First-principles data

compound; symmetry; functional; remark; result
RbEu2Br5; I4/mcm; r2SCAN+rVV10; -; saturation magnetisation μ_0M_s 0.65 T
C16H8Br6IS12; P-1; r2SCAN+rVV10; -; "plasma energy 0.77 eV; √⟨v_F²⟩ 1.79 ×10⁵ m/s; ρλ 157 ×10⁻¹⁶ Ω m²; ω_p,min 0.05 eV; largest principal plasma frequency 1.22 eV; ρ_0λ along the best axis 66.2 ×10⁻¹⁶ Ω m²"
Rb2Tl3Br5; C2/m; r2SCAN+rVV10; -; "electron DOS mass m_de 1.9 m_e; effective DOS N_c (T = 300 K) 6.6e+19 per cm³; spacing of the two lowest CBs 0.30 eV; hole effective mass m_p* 2.1 m_e; effective hole mass for density of states calculations 3.2 m_e; VB effective density of states at room temperature 1.4e+20 per cm³"
W3RhB3; Cmcm; r2SCAN; metallic, and in good metals electrons carry most of the heat; "ratio of bulk to shear moduli (K/G) 1.86; speed of sound (longitudinal) 6.29 km s⁻¹; S-wave velocity V_S 3.52 km s⁻¹; average speed of sound 3.92 km s⁻¹; Debye temperature θ_D 526 K; theoretical minimum κ_L 1.5 W/m-K"